tetragonal SnHfBa2O6 [No. 123] | HSE06 hybrid DFT | net magnetic moment μ 0.00 μB/atom
cubic InY3N [No. 221] | r2SCAN meta-GGA | phonon-limited resistivity at 300 K along the most conductive direction (r2SCAN) 25.14 μΩ cm | ratio of the largest to the smallest principal resistivity calculated with r2SCAN 1 | r2SCAN electron-phonon resistivity at 77 K in the Ziman approximation 3.23 μΩ cm | phonon-limited (1/ρ)(dρ/dT) at T = 300 K from r2SCAN 0.39 % per K | τ_Drude (300 K, r2SCAN) 19.7 fs | Drude plasma frequency calculated with r2SCAN 3.14 eV
HgIn2Se4 [I-4], temperature: 300 | PET-OMAD, anharmonic (SCPH), static frequency at 300 K, on a structure that the potential relaxed and DFT didn't | static frequency of the lowest Γ-point optical phonon at 300 K from SCPH with a machine-learned potential 42 cm-1
Na5S2Br [P3m1] | an optimally tuned hybrid (PBE-based, with a spin-orbit correction) | calculated direct–fundamental bandgap difference (optimally tuned hybrid functional) 0.00 eV
cubic ZnPdMg2 [No. 225] | r2SCAN meta-GGA | integrated solar absorptance A_sol of an optically flat surface 21 % | quasi-static Q_LSPR (−ε1/ε2) at 633 nm 0.48 | reflectivity R(λ = 633 nm) 67 % | visible light transmission (VLT) at 10 nm film thickness 20 %
tetragonal MgLi2Br4 [No. 121] | evGW0 from r2SCAN | minimum direct band gap (evGW0) 7.87 eV
RbMgBi [P4/nmm] | r2SCAN+rVV10 | calculated band gap 0.85 eV
tetragonal NF8Br [No. 82] | r2SCAN+D4 | volumetric mass density 2.47 g cm⁻³ | formation energy with respect to competing phases 209 meV/atom